Calculated properties

When Y5ScAl3 in P-62m is calculated with r2SCAN meta-GGA, the N(EF) is 0.61 per eV per atom and the γ_bare is 12.96 mJ/(mol K²). We ran PBE0 on N on the O site neighboring Sr on the La site (N_O–Sr_La) in rhombohedral lanthanum aluminate and found that its (+2/+3) charge transition level above the VBM is 1.06 eV and its (-2/-1) charge transition level above the VBM is 2.57 eV. We ran r²SCAN+rVV10 on Rb6AuBr2Cl3 in C2/m and found that its main component Vzz of the EFG tensor at Au is 1.60 ×10²¹ V/m², its EFG asymmetry parameter η at the Au site is 0.23, its modulus of the gold nuclear quadrupole coupling e²Qq/h is 21.1 MHz and its highest Au NQR frequency is 10.6 MHz. When Cr on the vanadium site (Cr_V) in tetragonal scheelite bismuth vanadate (in the growth regime where the defect forms most readily) is calculated with r²SCAN with HSE06 band edges (remark: further charges may be stable), the ΔEf(q = +1) with the Fermi energy at the VBM is -1.50 eV, the ΔEf(q = 0) with the Fermi energy at the VBM is 0.46 eV and the ΔEf(q = -1) with the Fermi energy at the VBM is 2.41 eV. We ran r²SCAN+SOC on Sn2P2Se6 in P21/c (remark: The undoped crystal's own electrons and holes change the coefficient by 10 μV/K or more up to 10¹⁸ per cm³ at 900 K, and the second set's often at heavier doping and lower temperature too. Those values hang on the gap, and on giving electrons and holes the same relaxation time. r2SCAN usually makes a gap too narrow. HSE06 gives these bands a gap of 1.67 eV) and found that its electrical conductivity per relaxation time σ/τ of the undoped material at 600 K is 2.3e-05 ×10¹⁸ per Ω m s. We ran r2SCAN meta-GGA on the 197Au Mössbauer spectrum of Ta4AuSiC2 in P-6m2 and found that its Au quadrupole splitting is -4.55 mm/s, its main component Vzz of the EFG tensor at Au is -42.9 ×10²¹ V/m² and its EFG asymmetry parameter η at the Au site is 0.00. When W2MnNi9 in P4/mmm is calculated with r²SCAN+SOC, the orbital moment of W for c-axis magnetisation is -0.106 μB, the orbital moment of Mn for c-axis magnetisation is 0.018 μB, the tungsten orbital moment m_orb for S ∥ a is -0.089 μB and the manganese orbital moment m_orb for S ∥ a is 0.016 μB. We ran r²SCAN+SOC on Nb4FeSi3 in I4/mcm and found that its anisotropy constant K is -0.32 MJ/m³ and its magnetocrystalline energy is -0.24 meV per magnetic atom.